Calculated properties

Mg4LaIr2 (P4_2/mnm) was studied in DFT-LDA, where its DOS near EF (about ±0.4 eV) equals 0.413 states/eV per atom.
Within GAM, W substituting for Pd in MoSi2-type Ti2Pd (I4/mmm) (1 in 9) is found to have a DOS near EF (about ±0.4 eV) of 0.911 states/eV per atom.
Within HSEsol, Cd_{Al} in Ti2TaAlC2 (P-3m1) (12.5% Cd) is found to have a DOS near EF (about ±0.4 eV) of 0.269 states/eV per atom.
ZrTi6VN4 (Amm2) was studied in AM05, where its DOS near EF (about ±0.4 eV) equals 0.551 states/eV per atom.
Within r2SCAN meta-GGA, Rb_{Ba} in BaTeSe2 (P4mm) (1 in 8) is found to have a DOS near EF (about ±0.4 eV) of 0.253 states/eV per atom.
Au2AgPd7Sn2 (Cm) was studied in r2SCAN meta-GGA, where its DOS near EF (about ±0.4 eV) equals 0.398 states/eV per atom.
Within r2SCAN+SOC, a neutral In-on-Pt antisite (next to 4 In and 8 Pt) in WPt6In (P4/mmm) (32-atom cell) is found to have a DOS near EF (about ±0.4 eV) of 0.623 states/eV per atom.
Within r2SCAN meta-GGA, Li_{Ag} in Ba2Ag (P-3m1) (1 in 9) is found to have a DOS near EF (about ±0.4 eV) of 1.088 states/eV per atom.
Within WC, Sn_{Al} in LuIrAl (P-62m) (16.7% Sn) is found to have a DOS near EF (about ±0.4 eV) of 0.602 states/eV per atom.
Within r2SCAN meta-GGA, MoCu3Se4 (P-43m) is found to have a DOS near EF (about ±0.4 eV) of 0.724 states/eV per atom.
Vanadium incorporated on the molybdenum sublattice (6-fold site) in tetragonal Mo5Si3 (10% V) was studied in DFT-LDA, where its DOS near EF (about ±0.4 eV) equals 0.630 states/eV per atom.
Within r2SCAN+rVV10, L12 Pt3In is found to have a DOS near EF (about ±0.4 eV) of 0.665 states/eV per atom.
HfZr2TiTe8 (P2/m) was studied in r2SCAN+D3(BJ), where its DOS near EF (about ±0.4 eV) equals 0.337 states/eV per atom.
A neutral Ru-on-Pt antisite in Ru3Pt2 (I4/mmm) (25-atom cell) was studied in GAM, where its DOS near EF (about ±0.4 eV) equals 1.197 states/eV per atom.
Within HSE06 hybrid DFT, Ga_{Si} (site 5 of 6) in SnSi6C2Ge5 (R3m) (1 in 18) is found to have a DOS near EF (about ±0.4 eV) of 0.070 states/eV per atom.
Pd substituting for Ru in Ti2WRu (P4/mmm) (25% Pd) was studied in r2SCAN meta-GGA, where its DOS near EF (about ±0.4 eV) equals 0.763 states/eV per atom.
Within DFT-LDA, Co2ZrSi2 (I4/mmm) is found to have a DOS near EF (about ±0.4 eV) of 0.592 states/eV per atom.
Within r2SCAN meta-GGA, neutral Kr_{i} in Sr2Rh4CuSb3 (P-4m2) (30-atom cell) is found to have a DOS near EF (about ±0.4 eV) of 0.606 states/eV per atom.
Within DFT (PBEsol), Zr_{Ta} (site 2 of 2) in TaNb3P4 (Cm) (1 in 4) (remark: doubtful: the average over energy may be far from the value at the Fermi level itself, and can even change the other way) is found to have a DOS near EF (about ±0.4 eV) of 0.374 states/eV per atom.
Within HSE06 hybrid DFT, La_{Sr} (site 3 of 3) in Sr5CaZn6 (C2/m) (1 in 15) is found to have a DOS near EF (about ±0.4 eV) of 0.615 states/eV per atom.
CuTiZrS4 (Imma) was studied in HISS, where its DOS near EF (about ±0.4 eV) equals 0.355 states/eV per atom.
Zn substituting for Ga in HfZr2Ga2 (P4/mbm) (1 in 12) was studied in r2SCAN meta-GGA, where its DOS near EF (about ±0.4 eV) equals 1.005 states/eV per atom.
Within r2SCAN+SOC, Bi_{Sn} (5-fold site) in LaNiAuSn2 (Cmme) (1 in 12) is found to have a DOS near EF (about ±0.4 eV) of 0.395 states/eV per atom.
A neutral B vacancy in AlB2-type NbB2 (P6/mmm) (24-atom cell) was studied in r2SCAN meta-GGA, where its DOS near EF (about ±0.4 eV) equals 0.277 states/eV per atom.
Within DFT (PBEsol), a 2D sheet of WReSe2S2 is found to have a DOS near EF (about ±0.4 eV) of 0.377 states/eV per atom.
Neutral Va_{Ti} (site 1 of 2) in Ti4GaC2S (P-6m2) (32-atom cell) was studied in HSE06 hybrid DFT, where its DOS near EF (about ±0.4 eV) equals 0.279 states/eV per atom.
TaPd9Ga2 (I4/mmm) was studied in BEEF-vdW, where its DOS near EF (about ±0.4 eV) equals 0.447 states/eV per atom.
Within r2SCAN meta-GGA, Ti4RuNi3 (P4/mmm) is found to have a DOS near EF (about ±0.4 eV) of 1.143 states/eV per atom.
Ge14SbSe20 (R-3) was studied in rVV10, where its DOS near EF (about ±0.4 eV) equals 0.476 states/eV per atom.
Within WC, CoCuAl2 (Fm-3m) is found to have a DOS near EF (about ±0.4 eV) of 0.522 states/eV per atom.
Within HSE06 hybrid DFT, As_{Sn} in Hf3Zr3MnSn2 (P-62m) (25% As) is found to have a DOS near EF (about ±0.4 eV) of 0.698 states/eV per atom.
Within HSE06 hybrid DFT, NbCuIn2 (P4/mmm) is found to have a DOS near EF (about ±0.4 eV) of 0.204 states/eV per atom.